Compound & Symmetry & System & Functional & Calculated band gap [eV] \\
\hline
rhombohedral YCd₂AsO₆ & R3, rhombohedral & - & PBEsol & 1.89 \\
LaIrIn2 & Cmcm & - & HSE06 & 0.00 \\
GaAlB2N4 & R3m & +2% biaxial strain in the (0001) plane & PBEsol & 2.76 \\
orthorhombic Ta₂WB₄ & Immm, orthorhombic & - & r2SCAN & 0.00 \\
InAlSe2 & C2/c & - & HSE06 & 0.96 \\
orthorhombic MgPbAsP & I2₁2₁2₁, orthorhombic & - & AK13 & 0.91 \\
HfTa2WO10 & P4mm & +5.4% shear strain between [110] and [001] & DD-RSH-CAM & 4.56 \\
rhombohedral Mg₂SSe & R3̄m, rhombohedral & - & HSE06 & 2.88 \\